First-principles data

With r2SCAN+rVV10, we obtain for ordered Cs0.2Rb0.8I (Immm) a Cs 5p orbital occupancy per atom of 6.0, a VBM-referenced center of mass of the occupied Cs 5p partial DOS of -6.77 eV, a Rb 4p orbital occupancy per atom of 6.0, a VBM-referenced center of mass of the occupied Rb 4p partial DOS of -9.41 eV, an I 5p orbital occupancy per atom of 5.8 and a VBM-referenced center of mass of the occupied I 5p partial DOS of -0.43 eV. With r2SCAN, we obtain for RhNi4Mo (F-43m) a Mo 4d orbital occupancy per atom of 5.3, an occupied Mo 4d band center relative to the Fermi level of -3.09 eV, a Ni 3d orbital occupancy per atom of 8.8, an occupied Ni 3d band center relative to the Fermi level of -2.35 eV, a Rh 4d orbital occupancy per atom of 8.3 and an occupied Rh 4d band center relative to the Fermi level of -2.85 eV. Calculations on Sr2EuSbO6 (P21/c) with r2SCAN yield a Eu 5d orbital occupancy per atom of 1.3, a VBM-referenced center of mass of the occupied Eu 5d partial DOS of -2.88 eV, a Eu 4f orbital occupancy per atom of 6.2, a VBM-referenced center of mass of the occupied Eu 4f partial DOS of -0.95 eV, a Sb 5s orbital occupancy per atom of 0.7 and a VBM-referenced center of mass of the occupied Sb 5s partial DOS of -7.73 eV. Calculations on Mo4AlRb5O16 (P1) with r2SCAN yield an O 2p orbital occupancy per atom of 4.8 and a VBM-referenced center of mass of the occupied O 2p partial DOS of -2.19 eV. Calculations on Pd2La2O5 (P42/m) with r2SCAN yield a La 5d orbital occupancy per atom of 1.2, a VBM-referenced center of mass of the occupied La 5d partial DOS of -3.26 eV, a La 4f orbital occupancy per atom of 0.2, a VBM-referenced center of mass of the occupied La 4f partial DOS of -2.17 eV, a Pd 4d orbital occupancy per atom of 8.6 and a VBM-referenced center of mass of the occupied Pd 4d partial DOS of -2.27 eV. Calculations on ScCeNa2Se4 (P2/m) with r2SCAN+rVV10 yield a Ce 5d orbital occupancy per atom of 1.8, a Ce 4f orbital occupancy per atom of 1.2, a VBM-referenced center of mass of the occupied Ce 4f partial DOS of -0.32 eV, a Sc 3d orbital occupancy per atom of 1.5, a Se 4p orbital occupancy per atom of 4.8 and a VBM-referenced center of mass of the occupied Se 4p partial DOS of -3.14 eV. Calculations on Sc6Sb3As2Te (C2/m) with r2SCAN yield a Te 5p orbital occupancy per atom of 4.6 and an occupied Te 5p band center relative to the Fermi level of -4.24 eV. Calculations on Cu2P7 (C2/m) with r2SCAN yield a Cu 3d orbital occupancy per atom of 9.7, a VBM-referenced center of mass of the occupied Cu 3d partial DOS of -2.99 eV, a P 3p orbital occupancy per atom of 3.5 and a VBM-referenced center of mass of the occupied P 3p partial DOS of -4.79 eV. Calculations on Sr2BiGaSe5 (Cmc21) with r2SCAN+rVV10 yield a Bi 6s orbital occupancy per atom of 2.0, a VBM-referenced center of mass of the occupied Bi 6s partial DOS of -9.98 eV, a Bi 6p orbital occupancy per atom of 2.3, a Ga 4s orbital occupancy per atom of 1.1, a VBM-referenced center of mass of the occupied Ga 4s partial DOS of -7.04 eV and a Ga 4p orbital occupancy per atom of 1.8. With r2SCAN, we obtain for Ru5W2TiB2 (P4/mbm) a Ti 3d orbital occupancy per atom of 2.8, an occupied Ti 3d band center relative to the Fermi level of -3.20 eV, a W 5d orbital occupancy per atom of 4.7, an occupied W 5d band center relative to the Fermi level of -3.46 eV, a Ru 4d orbital occupancy per atom of 7.2 and an occupied Ru 4d band center relative to the Fermi level of -3.76 eV. Calculations on CeCsSeF2 (Cmcm) with r2SCAN+rVV10 yield a Se 4p orbital occupancy per atom of 4.7, an occupied Se 4p band center relative to the Fermi level of -2.89 eV, a F 2p orbital occupancy per atom of 5.6 and an occupied F 2p band center relative to the Fermi level of -5.40 eV. Calculations on Mn2(PO4)3 (R-3) with r2SCAN+U yield a Mn 3d orbital occupancy per atom of 4.7, an occupied Mn 3d band center relative to the Fermi level of -4.22 eV, a P 3p orbital occupancy per atom of 1.0, an occupied P 3p band center relative to the Fermi level of -5.11 eV, an O 2p orbital occupancy per atom of 4.9 and an occupied O 2p band center relative to the Fermi level of -2.94 eV.